Simulation summary

Calculations on Ga4Se3S [P63mc] (+1.2% uniaxial strain along [1-100]) with MACE-MPA-0+D3(BJ) (machine-learned potential) yield a ΔE vs. the undeformed cell of 0.900 meV atom⁻¹ and a tension-positive uniaxial stress of 0.985 GPa.
With r2SCAN meta-GGA, we obtain for Sr5CaO6 [C2/m] (-3% biaxial strain in the (010) plane) a ΔE vs. the undeformed cell of 20.22 meV atom⁻¹ and an average in-plane stress (tensile positive) of -6.516 GPa.
With N12, we obtain for inverse perovskite Sr₃SnO (+3% shear deformation between [110] and [001]) a ΔE vs. the undeformed cell of 3.225 meV atom⁻¹ and a shear stress τ of 1.293 GPa.
With r2SCAN meta-GGA, we obtain for SrMg5P4 [P-3m1] (+0.75% shear strain between [11-20] and [0001]) a ΔE vs. the undeformed cell of 0.141 meV atom⁻¹ and a shear stress τ of 0.282 GPa.
With rigid-ion Morse (force field), we obtain for Ruddlesden-Popper strontium orthostannate [#139] ([110] axis strained uniaxially by -3%) a ΔE vs. the undeformed cell of 7.297 meV atom⁻¹ and a tension-positive uniaxial stress of -5.276 GPa.
Calculations on Ag₂CuAl₅ [#65] (-2.25% biaxial strain in (010), no Poisson relaxation) with PET-MAD-S 1.6 (machine-learned potential) yield a ΔE vs. the undeformed cell of 12.44 meV atom⁻¹ and an average in-plane stress (tensile positive) of -6.011 GPa.
Calculations on V₁₀CuAu [#12] (+1.5% shear deformation between [010] and [100]) with PET-OMat-S (machine-learned potential) yield a ΔE vs. the undeformed cell of 0.594 meV atom⁻¹ and a shear stress τ of 0.956 GPa.
With EAM (force field), we obtain for W₆Cu₇ [#166] ([11̄00] axis strained uniaxially by +1%) a ΔE vs. the undeformed cell of 1.143 meV atom⁻¹ and a tension-positive uniaxial stress of 2.658 GPa.
Calculations on ZrSnSi₂O₈ [#82] (+3% biaxial strain in (001), no Poisson relaxation) with SevenNet-0 (machine-learned potential) yield a ΔE vs. the undeformed cell of 29.53 meV atom⁻¹ and an average in-plane stress (tensile positive) of 14.67 GPa.
With rVV10, we obtain for C₃₁H₂₇NO [#1] (-1.2% equibiaxial strain in (100)) a ΔE vs. the undeformed cell of 0.171 meV atom⁻¹ and an average in-plane stress (tensile positive) of -0.168 GPa.
With CHGNet 0.3.0 (machine-learned potential), we obtain for Ti₃MoRu₃Co [#99] (+2% equibiaxial strain in (100)) a ΔE vs. the undeformed cell of 3.779 meV atom⁻¹ and an average in-plane stress (tensile positive) of 2.113 GPa.
With PET-OMat-S+D3(BJ) (machine-learned potential), we obtain for C₄H₉NO₄Se [#7] (-0.8% equibiaxial strain in (001)) a ΔE vs. the undeformed cell of 0.142 meV atom⁻¹ and an average in-plane stress (tensile positive) of -0.298 GPa.
With rigid-ion Morse (force field), we obtain for ordered Sn₀.₂₅Si₀.₇₅O₂ [#5] (+4.5% biaxial strain in (001), no Poisson relaxation) (remark: doubtful: the cells may differ in a second way, such as a distortion that only some of them made, so their differences needn't come from the stated change) a ΔE vs. the undeformed cell of 5.787 meV atom⁻¹.
With DFT (PBEsol), we obtain for Cd₆S₂SeTe₃ [#8] (+2% biaxial strain in (001), no Poisson relaxation) a ΔE vs. the undeformed cell of 7.293 meV atom⁻¹ and an average in-plane stress (tensile positive) of 1.949 GPa.
With PET-OMat-S (machine-learned potential), we obtain for Fe3PdNi12 [P4/mmm] (+1.5% shear strain between [001] and [110]) a ΔE vs. the undeformed cell of 0.979 meV atom⁻¹ and a shear stress τ of 1.865 GPa.
Calculations on LaTaN2O [Fmmm] (+3% uniaxial strain along [100]) with SevenNet-l3i5 (machine-learned potential) yield a ΔE vs. the undeformed cell of 10.32 meV atom⁻¹ and a tension-positive uniaxial stress of 8.172 GPa.
With GFN1-xTB (tight binding), we obtain for Pt₇Pd [#225] (+2.25% equibiaxial strain in (001)) a ΔE vs. the undeformed cell of 1.375 meV atom⁻¹ and an average in-plane stress (tensile positive) of 0.745 GPa.
Calculations on anatase TiO2 [I41/amd] (+2% biaxial strain in the (001) plane, other dimensions held) with r2SCAN meta-GGA yield a ΔE vs. the undeformed cell of 12.91 meV atom⁻¹ and an average in-plane stress (tensile positive) of 9.132 GPa.
With PET-MAD-S 1.6 (machine-learned potential), we obtain for Au5Sn [R32] (-3% biaxial strain in the (11-20) plane) a ΔE vs. the undeformed cell of 8.385 meV atom⁻¹ and an average in-plane stress (tensile positive) of -2.255 GPa.
With MACE-MPA-0 (machine-learned potential), we obtain for SrAuGe₂ [#63] (+1% equibiaxial strain in (001)) a ΔE vs. the undeformed cell of 1.044 meV atom⁻¹ and an average in-plane stress (tensile positive) of 0.697 GPa.
With r2SCAN+rVV10, we obtain for ordered PbSe₀.₅S₀.₅ [#123] (+3% shear deformation between [001] and [110]) a ΔE vs. the undeformed cell of 1.439 meV atom⁻¹ and a shear stress τ of 0.557 GPa.
Calculations on Hf₃Zr₂N₄ [#12] (+2.4% biaxial strain in (001), no Poisson relaxation) with MACE-MPA-0 (machine-learned potential) yield a ΔE vs. the undeformed cell of 22.34 meV atom⁻¹ and an average in-plane stress (tensile positive) of 10.70 GPa.
With PET-MAD-S 1.6+D3(BJ) (machine-learned potential), we obtain for Ba₃As₂S₈ [#164] (-1.5% equibiaxial strain in (0001)) a ΔE vs. the undeformed cell of 3.056 meV atom⁻¹ and an average in-plane stress (tensile positive) of -1.306 GPa.
With CHGNet 0.3.0 (machine-learned potential), we obtain for manganese aluminum boride MAB phase ([001] axis strained uniaxially by +2%) a ΔE vs. the undeformed cell of 1.645 meV atom⁻¹ and a tension-positive uniaxial stress of 2.755 GPa.
Calculations on a sheet of GaB₃N₂P₂ (uniaxial strain of +2% in the sheet plane, transverse to the shortest primitive vector, no Poisson relaxation) with DFT (PBEsol) yield a ΔE vs. the undeformed cell of 4.718 meV atom⁻¹ and a uniaxial membrane stress (negative in compression) of 3.785 N/m.
Calculations on PuTl₃ [#221] (+1.5% equibiaxial strain in (111)) with CHGNet 0.3.0 (machine-learned potential) yield a ΔE vs. the undeformed cell of 0.638 meV atom⁻¹ and an average in-plane stress (tensile positive) of 0.220 GPa.
With PET-MAD-S 1.6 (machine-learned potential), we obtain for ScSiGeTaO₈ [#119] (+2.4% biaxial strain in (001), no Poisson relaxation) a ΔE vs. the undeformed cell of 16.80 meV atom⁻¹ and an average in-plane stress (tensile positive) of 9.739 GPa.
Calculations on In5GaP3Sb3 [P3m1] (+2.4% uniaxial strain along [0001]) with PET-MAD-S 1.6 (machine-learned potential) yield a ΔE vs. the undeformed cell of 4.570 meV atom⁻¹ and a tension-positive uniaxial stress of 2.106 GPa.
Calculations on Pd₅AuAgIn₅ [#8] (+1% equibiaxial strain in (100)) with PET-OMAD-S (machine-learned potential) yield a ΔE vs. the undeformed cell of 2.090 meV atom⁻¹ and an average in-plane stress (tensile positive) of 1.659 GPa.
With MACE-MPA-0 (machine-learned potential), we obtain for Mo2InGaO8 [Imm2] (+1.5% shear strain between [001] and [010]) a ΔE vs. the undeformed cell of 0.695 meV atom⁻¹ and a shear stress τ of 1.250 GPa.
With HSE06 hybrid DFT, we obtain for theta-Al₂Cu [#140] (under uniaxial strain of -2.25% in the [100] direction, other dimensions fixed) a ΔE vs. the undeformed cell of 4.623 meV atom⁻¹ and a tension-positive uniaxial stress of -4.372 GPa.
With SevenNet-0 (machine-learned potential), we obtain for Fe₅Co₃NiPd [#8] ([010] axis strained uniaxially by +0.75%) a ΔE vs. the undeformed cell of 0.288 meV atom⁻¹ and a tension-positive uniaxial stress of 1.104 GPa.